First-principles data

Formula & Space group & System & Functional & Remark & Result \\
\hline
tetragonal CrK$_3$O$_8$ & I-42m, tetragonal & Ba atom occupying a K lattice site (12-fold site), 1 in 6 & PBEsol+SOC & - & net spin moment of the cell 2.994 μB; largest spin moment on one atom 1.510 μB; largest orbital moment on one atom, in size 0.041 μB \\
ringwoodite (magnesium orthosilicate) & - & Br atom occupying an O lattice site, 1 in 32 & r²SCAN-L & - & net spin moment of the cell 1 μB; largest spin moment on one atom 0.226 μB \\
monoclinic Ca$_2$InO$_6$Os & P2$_1$/c, monoclinic & neutral interstitial F atom, 40-atom cell & r²SCAN+D3(BJ)-ATM & not the ground state & net spin moment of the cell 11 μB; largest spin moment on one atom 1.556 μB \\
trigonal KRhTe$_2$ & P-3m1, trigonal & Ru atom occupying a Rh lattice site, 1 in 9 & optB88-vdW & - & net spin moment of the cell 0.996 μB; largest spin moment on one atom 0.411 μB \\
RbSbF3Br & P-1 & Ge substituting for Sb, 1 in 6 & r²SCAN & - & net spin moment of the cell 1 μB \\
tetragonal BrClCs$_2$F$_2$ & I4mm, tetragonal & neutral vacancy on the Cl sublattice, 30-atom cell & AM05 & - & net spin moment of the cell 1 μB; largest spin moment on one atom 0.680 μB \\
wolframite indium tantalate & - & Pt atom occupying a Ta lattice site, 25% Pt & r²SCAN+D3(BJ)-ATM & - & net spin moment of the cell 1 μB; largest spin moment on one atom 0.326 μB \\
rhombohedral Cm$_3$CdO$_4$ & R-3m, rhombohedral & neutral Cm atom occupying a Cd lattice site, 32-atom cell & r²SCAN & - & net spin moment of the cell 7.041 μB; largest spin moment on one atom 6.564 μB \\
tetragonal Al$_2$CuLiSe$_4$ & I-42m, tetragonal & Ge atom occupying an Al lattice site, 1 in 8 & r²SCAN & doubtful & net spin moment of the cell 0.112 μB; largest spin moment on one atom 0.018 μB \\
cubic Be$_3$Se$_4$Zn & P-43m, cubic & Bi atom occupying a Se lattice site, 1 in 32 & r²SCAN & - & net spin moment of the cell 1 μB; largest spin moment on one atom 0.182 μB \\
monoclinic CdK$_2$O$_4$Pb & P2/m, monoclinic & neutral vacancy on the K sublattice (site 2 of 2), 32-atom cell & MS0 & - & net spin moment of the cell 0.999 μB; largest spin moment on one atom 0.110 μB \\
monoclinic Ca$_2$MgO$_6$Ru & C2/m, monoclinic & neutral Mg antisite on the Ru site, 40-atom cell & r²SCAN & - & net spin moment of the cell 2 μB; largest spin moment on one atom 0.556 μB \\
trigonal AlAs$_2$Ga$_2$P & P3m1, trigonal & neutral vacancy on the As sublattice (site 3 of 4), 48-atom cell & M08-HX & doubtful & net spin moment of the cell 0.500 μB; largest spin moment on one atom 0.046 μB \\
monoclinic Ca$_2$NiO$_6$W & P2$_1$/c, monoclinic & Pt atom occupying a Ni lattice site, 1 in 4 & r²SCAN & - & net spin moment of the cell 6 μB; largest spin moment on one atom 1.681 μB \\
Mg2PdO4 & Cmmm & Cu substituting for Pd, 1 in 4 & GGA-PBEsol & - & net spin moment of the cell 1 μB; largest spin moment on one atom 0.403 μB \\
monoclinic Br$_2$Cl$_4$Rb$_2$Zr & C2/m, monoclinic & In atom occupying a Zr lattice site, 1 in 4 & r²SCAN & doubtful & net spin moment of the cell 0.994 μB \\
two-layer pseudowollastonite (calcium metasilicate) & - & In atom occupying a Si lattice site (site 1 of 2), 1 in 6 & GGA-PBEsol & - & net spin moment of the cell 0.982 μB; largest spin moment on one atom 0.174 μB \\
rhombohedral Bi$_2$CuFeO$_6$ & R3, rhombohedral & neutral vacancy on the Cu sublattice, 40-atom cell & r²SCAN & not the ground state; doubtful & net spin moment of the cell 11 μB; largest spin moment on one atom 3.655 μB \\
monoclinic AlGa$_3$N$_3$P & Pm, monoclinic & neutral N interstitial, 32-atom cell & r²SCAN+rVV10 & - & net spin moment of the cell 0.926 μB; largest spin moment on one atom 0.148 μB \\
Y2TiInN & P4/mmm & V substituting for Ti, 16.7% V & HSE06 & - & net spin moment of the cell 12.11 μB; largest spin moment on one atom 2.205 μB \\
rhombohedral As$_7$BGa$_5$In & R3m, rhombohedral & Cd atom occupying an In lattice site, 1 in 4 & r²SCAN & doubtful: the moment doesn't fit the electron count, so bands are partly filled on this k-mesh & net spin moment of the cell 0.788 μB; largest spin moment on one atom 0.095 μB \\
zinc blende gallium phosphide & - & Se atom occupying a Ga lattice site, 1 in 16 & LDA & - & net spin moment of the cell 1 μB; largest spin moment on one atom 0.422 μB \\
trigonal Ba$_3$O$_9$SrTa$_2$ & P-3m1, trigonal & Cs atom occupying a Ba lattice site (12-fold site), 16.7% Cs & LDA & - & net spin moment of the cell 0.912 μB; largest spin moment on one atom 0.078 μB \\
zinc blende Si$_{0.5}$Ge$_{0.5}$ & - & Rh atom occupying a Si lattice site, 1 in 16 & HLE16 & - & net spin moment of the cell 1.003 μB; largest spin moment on one atom 0.258 μB \\
trigonal BaCa$_2$P$_2$ & P-3m1, trigonal & neutral vacancy on the Ba sublattice, 45-atom cell & GGA-PBEsol & - & net spin moment of the cell 1.991 μB; largest spin moment on one atom 0.147 μB \\
tetragonal vanadyl molybdate (VMoO$_5$) & P4/n, tetragonal & Sb atom occupying a vanadium lattice site, 1 in 4 & N12 & - & net spin moment of the cell 1.998 μB; largest spin moment on one atom 0.713 μB \\
rhombohedral As$_2$BaNi$_2$O$_8$ & R-3, rhombohedral & P atom occupying an As lattice site, 1 in 8 & r²SCAN & - & net spin moment of the cell 16 μB; largest spin moment on one atom 1.691 μB \\
orthorhombic Cu$_2$FeSe$_4$Si & Fmm2, orthorhombic & Sb atom occupying a Si lattice site, 1 in 4 & BEEF-vdW & doubtful & net spin moment of the cell 0.314 μB; largest spin moment on one atom 3.067 μB \\
ilmenite-type zinc metastannate & - & Mn atom occupying a Sn lattice site, 1 in 8 & vdW-DF-C09 & - & net spin moment of the cell 3 μB; largest spin moment on one atom 2.689 μB \\
NpAl3 & Pm-3m & neutral Np vacancy, 32-atom cell & r²SCAN & doubtful: the moment doesn't fit the electron count, so bands are partly filled on this k-mesh & net spin moment of the cell 2.558 μB; largest spin moment on one atom 3.826 μB \\
orthorhombic strontium tetraborate (SrB$_4$O$_7$) & Pmn2$_1$, orthorhombic & Zn atom occupying a B lattice site (site 2 of 2), 1 in 16 & GGA-PBEsol & doubtful: the cell isn't fully relaxed & net spin moment of the cell 1 μB; largest spin moment on one atom 0.187 μB \\
Cd3Hg2Se4Te & P1 & Cu substituting for Hg (next to 2 Se and 2 Te), 1 in 6 & MS-PBEl & doubtful & net spin moment of the cell 0.462 μB; largest spin moment on one atom 0.108 μB \\